First-principles data

An yttrium–lanthanum defect pair (Y_Hf–La_Hf) in zircon-type hafnium silicate (most stable configuration of each charge state) was studied in DD-r2SCAN (remark: the supercell may bias an open shell's anisotropy; not checked against measurements), where its min eig(P_ij), elastic dipole tensor, q = +1, E_F − E_VBM = 0 (positive for expansion) equals 40.3 eV, its P_2 (principal elastic dipole components ordered P_1 ≤ P_2 ≤ P_3, positive = expansive), q = +1, E_F = E_VBM equals 42.6 eV and its largest eigenvalue of the defect force-dipole tensor at charge +1, with the Fermi level at the valence band edge (positive when the defect expands the lattice) equals 50.5 eV.
Within HSE06 ΔSCF on r2SCAN+rVV10 geometries, a B atom (in C4H10BO2; bonded to 2 O, and to O of the surface) of the adsorbed product of the step O-H* + B(OEt)3 → O-B(OEt)2* + EtOH on hydroxylated α-cristobalite SiO₂(101) (single silanols, 4.9 OH/nm²) (surface coverage 0.61 nm⁻²) (remark: not checked against measurements; the product may have lower forms) is found to have a core-level B 1s binding-energy shift (relative to B bonded to 3 O in gaseous B(OEt)3) of 0.68 eV.
lanthanum- and silicon-doped Pca2_1 HfO₂ with the two dopants on 12.5% and 6.25% of the cation sites respectively and 3.12% of the O sites vacant for charge compensation (mechanically free, single SQS configuration Hf₂₆La₄Si₂O₆₂, uniform polarization flip, spacer layers turn polar and polar layers turn into spacers) was studied in HSE06 on r2SCAN+rVV10 geometries, where its calculated energy gap (at the transition state) equals 5.7 eV.
the reaction Co(iPr-dad)2* → Co(iPr-dad)* + iPr-dad* on Si-terminated CoSi2(111) precovered with 2.0 N(CH3)2 per nm² (1.49 nm² cell, iPr-dad: 1,4-diisopropyl-1,4-diazabutadiene) was studied in RPBE//rev-vdW-DF2 (remark: the barrier may be too high, as the path starts above the reactants' lowest state; DFT didn't follow the whole path; it binds differently on the clean surface), where its ΔE_a,app (covered − clean), with gas-phase reference states equals 3.66 eV.
a 6-atom Pd cluster on bare ZrN(100) (unreacted with the surface) was studied in RPBE (remark: the same calculation in r2SCAN+rVV10 missed its lab check; the program warned about an electronic state; the flat form isn't level), where its energy of the heaped or upright form relative to the flat-lying form equals -0.10 eV.
Within harmonic transition-state theory on optB88-vdW//rev-vdW-DF2, the reaction Si3H8* → SiH3SiH2* + SiH3* on Si-terminated tetragonal WSi2(112) precovered with 9.6 CO per nm² (1.24 nm² cell) (remark: the same calculation in rev-vdW-DF2 missed its lab check on clean surfaces' barriers; the layer has a lower arrangement that the search missed; the surface itself rearranges; counts from the reactant's rearranged layer; the search may have missed a lower arrangement of the layer; may include a further rebuilding of the surface; the layer is metastable; a lower path may have been missed; no saddle, and the path may rise further) is found to have a log10 of the reactive uptake coefficient at 300 °C, excluding site blocking by the layer of -22.5.
An O atom (of a hydroxyl; neighbours Ga at 1.83 Å (which has 4 O), Zn at 2.00 Å (4 O); H at 1.035 Å; 1.04 Å from the defect) at interstitial H (charge +1; as a hydroxyl; nearest metals Ga at 2.3 Å, Zn at 2.3 Å, Ga at 2.4 Å, Ga at 2.6 Å and Zn at 2.8 Å) in Ga-Zn-O in the amorphous phase (Ga:Zn at. ratio 1:1) (broadening of 1 eV, energy axis shifted so the ZnO peak matches experiment) was studied in r2SCAN with half a core hole (remark: not checked against measurements; a learned potential made the glass), where its σ_peak (O K-edge absorption, 1st of 3 peaks) equals 1.09 Mb, its O K-edge absorption cross section at the 2nd of 3 peaks equals 1.61 Mb and its σ_peak (O K-edge XAS, peak 3 of 3) equals 0.47 Mb.
Within ωB97M-V//ωB97X-D3(BJ) (ωB97X-V for some structures), the protonolysis reaction WH(O)Cl₃(g) + H₂(g) → WH₂(O)Cl₂(g) + HCl(g) is found to have a quantum tunnelling correction factor at 100 °C from the Eckart model for the highest transition state of 1.4, a quantum tunnelling correction factor at 200 °C from the Eckart model for the highest transition state of 1.2, a quantum tunnelling correction factor at 300 °C from the Eckart model for the highest transition state of 1.1 and a quantum tunnelling correction factor at 400 °C from the Eckart model for the highest transition state of 1.1.
Within DD-PBE0 on HSE06 geometries, Ag on Zn's site next to N on O's site in wurtzite ZnO (P63mc) (charge 0, spin 1, about C1 symmetry, nucleus: Zn with 3 O at 1.95 Å and 1 N at 2.08 Å, 2.08 Å from the atom with the most spin) (remark: the ground state is unsure; the isotropic part lacks core polarization) is found to have a ⁶⁷Zn isotropic hyperfine interaction A_iso of -8.45 MHz and a Zn-67 anisotropic HFCC A_dip (A∥ = A_iso + 2A_dip) of 4.32 MHz.
A surface O atom (bonded to 2 Ga, and to Zn of the adsorbate; 1.8 Å below the adsorbate-free surface's top heavy atom; one of 2 alike) beside the adsorbed product of the step O-H* + O-ZnEt* → (O)2Zn* + C2H6 (earlier: ZnEt2 binds at O-H and loses Et as C2H6) on OH-terminated β-Ga₂O₃(010) with 5.8 terminal and 5.8 bridging hydroxyls per nm² (surface coverage 0.73 nm⁻²) was studied in HSE06 ΔSCF on r2SCAN+rVV10 geometries (remark: its lab check passed, but had no case like this; the product may have lower forms), where its O 1s binding energy (referenced to the vacuum level of the adsorbate-free surface, calibrated to one measured line) equals 535.36 eV and its O 1s binding energy shift relative to the substrate peak equals -0.40 eV.
A C atom (bonded to 2 O and C, and to C of the surface) of intact adsorbed acetic acid on clean diamond C(100)(2×1), symmetric-dimer reconstruction (surface coverage 0.99 nm⁻²) was studied in PBEsol ΔSCF on r2SCAN+rVV10 geometries (remark: a lower magnetic state wasn't used; at best metastable, as a reacted form is lower), where its C 1s binding energy (referenced to the vacuum level of the adsorbate-free surface, calibrated to one measured line) equals 293.02 eV and its C 1s binding energy shift relative to the substrate peak equals 1.96 eV.
Feᵢ diffusion in AlTiN₂ (I4₁/amd) (alloy with an ordered atomic arrangement) was studied in r2SCAN meta-GGA, where its Bader charge on Fe at the saddle point equals -0.09 e, its magnetic moment of Fe at the transition state equals 0 μB, its transition-state relaxation volume equals 18.6 Å³, its shortest Fe-N interatomic distance at the saddle point equals 1.76 Å, its shortest Fe-Ti interatomic distance at the saddle point equals 1.82 Å and its shortest Fe-Al interatomic distance at the saddle point equals 2.08 Å.
Within transition-state theory on r2SCAN+rVV10, the reaction Hf-O + NH3 → Hf-NH2 + H-O of one molecule with one Hf-O bond in La₂Hf₂O₇ in the amorphous state (attack at Hf with 6 O nearest neighbors, breaking a typical 2.02 Å bond to O, which has 2 Hf and 1 La neighbors and bond angles of 104° and 138° with that bond) (remark: not checked against measurements; a learned potential made the glass; other bonds change too; may be several orders of magnitude too high; the search is unsure in glasses with a metal; the attacked bond doesn't fully break; no tunnelling or back reaction) is found to have a log₁₀ k_eff (effective rate per bond in s⁻¹, equilibrium with 1 bar gas, 25 °C) of -32.2.
Within r2SCAN meta-GGA, an undercoordinated C atom with three Si neighbours near the interface of 4H-SiC/SiO₂ on the polar faces of the 4H-SiC (0.8 Å into the 4H-SiC from interface 2, the C face, (000-1), of 4H-SiC against SiO2, total charge +1, reaction: among the atoms of C-H + H on an anion, a step that breaks O-H and forms C-H) (remark: one path at one site in one model; a more direct path may be much lower; the same calculation in HSE06 missed its lab check) is found to have a saddle-point energy vs. neutral dangling bond plus gaseous H₂ plus a hole at E_V of 4H-SiC of -0.97 eV.
A Ru atom (bonded to 1 O at 1.93 Å and 9 Ru at 2.55 to 2.75 Å; bonded to the added O; 4.1 Å into the electrode from the electrode's other outer plane) at interstitial O (3.5 Å into the electrode from the electrode's outer plane) in a stack of amorphous SiO2 between Ru(0001) electrodes with 1.1 more O per nm² was studied in r2SCAN ΔSCF (remark: atoms' shifts narrowly missed their lab check; one small model of the interface), where its ΔBE (Ru 3d, Fermi-referenced solid minus vacuum-referenced RuO₄ gas) equals -14.93 eV and its Ru 3d core-level shift (CLS) referenced to the mean binding energy within the electrode in the absence of the defect equals 0.19 eV.
A cadmium-for-germanium substitution (Cd_Ge) in rutile germanium dioxide (μ_tot(q = 0) = 2 μB, μ_tot(q = -1) = 1 μB) was studied in HSE06 + one-dimensional multiphonon theory (remark: from an extrapolated curve; other routes probably dominate; such values missed their lab check badly, and real capture can be far faster), where its direct NMP hole capture cross section, 300 K, charge state -1 equals 1.5e-21 cm², its direct NMP hole capture cross section, 150 K, charge state -1 equals 3.2e-21 cm², its direct NMP hole capture cross section, 450 K, charge state -1 equals 9.6e-22 cm², its nonradiative hole capture coefficient at room temperature, direct multiphonon emission, for a centre initially in charge state -1 equals 1.6e-14 cm³/s and its apparent activation energy E_σ for hole capture at charge -1, from the cross-section near 300 K equals -0.03 eV.